* Ni (space group Fm-3m), interstitial carbon, FM, most stable site, C with 6 Ni neighbors, C chemical potential from CH4/H2: PBEsol on rescaled RPBE geometries (remark: the same calculation in RPBE missed its lab check on heats of solution) energy of solution ΔE_sol (ZPE not included) 1.88 eV, dissolution energy with RPBE zero-point correction 1.34 eV